A La-for-Sr substitution (LaSr) in SrWO₄ in P4/nbm, tetragonal was studied in r2SCAN with HSE06 band edges (remark: further charges may be stable), where its FWHM at room temperature of the luminescence from hole capture by a centre of charge 0 equals 0.71 eV. Within r2SCAN, copper dissolved at low concentration in Mn₁₁Pd₂₁ in P4/mmm, tetragonal (remark: it replaces Pd; with a chemical potential of -0.24 eV for the replaced atom) is found to have a solution energy referenced to the solute's elemental chemical potential of -0.35 eV. A substitutionally disordered alloy of Mg₀.₇₅₄Sn₀.₂₄₆O in Fm3̄m, cubic was studied in r2SCAN (remark: The cell didn't keep the structure that is given, since its atoms moved up to 1.7 Å from their sites and it was strained by 6%, so its values are those of a distorted form), where its volume per atom equals 12.2 A^3/atom. Within r2SCAN with HSE06 band edges, a missing O atom (VO) in ordered Hf₀.₈₇₅Zr₀.₁₂₅O₂ in P1, triclinic (crystallographic site 1a located at 0.19, 0.55, 0.4) (remark: further charges may be stable) is found to have a number of unpaired electrons per defect of charge +2 of 0.00, a number of unpaired electrons per defect of charge +1 of 1 and a number of unpaired electrons per defect of charge 0 of 0.00. In₂GeS₄(110) surface in C2/m, monoclinic (a half-occupied layer of Ge termination above S, from the bulk band edges) was studied in r2SCAN, where its electron affinity (EA) equals 4.42 eV. A Mg-for-Al substitution (MgAl) in ordered AgAlSe₁.₅S₀.₅ in C2, monoclinic was studied in r2SCAN with HSE06 band edges, where its number of unpaired electrons per defect of charge 0 equals 1 and its number of unpaired electrons per defect of charge -1 equals 0.00. Within HSE06, the C–Li complex (C_N–Liᵢ) in wurtzite GaN in P6₃mc, hexagonal is found to have a binding energy of the complex (EF at midgap, isolated defects minus complex) of 0.68 eV, a binding energy of the complex (EF at the CBM, isolated defects minus complex) of 0.68 eV and a binding energy of the complex (neutral defects, isolated defects minus complex) of 3.09 eV. Within r2SCAN, the (001) surface of HfCoSi in Pnma (ending in Co over Si) is found to have a site-projected magnetic moment of the outermost Co atoms of 1.71 μB. Lu on Hf's site next to Y on Hf's site in monoclinic HfO2 in P21/c was studied in HSE06, where its spin magnetic moment in the 0 charge state equals 0 μB and its spin magnetic moment in the -2 charge state equals 0 μB. The (011) surface of NiGa2O4 in Imma (ending in half a plane of Ni2Ga over O) was studied in r2SCAN+U, where its surface energy σ equals 2.10 J m⁻². Within r2SCAN, the (0001) surface of CaBiRuO6 in P-31c (ending in half a plane of Ca over 3 O, from the bulk band edges) is found to have an electron affinity (EA) of 6.41 eV. Within r2SCAN with HSE06 band edges, interstitial H in Ag2HgSiS4 in Pmn21 (in the growth that favours it most) is found to have a formation energy ΔEf with the Fermi level at the center of the bandgap of 1.07 eV.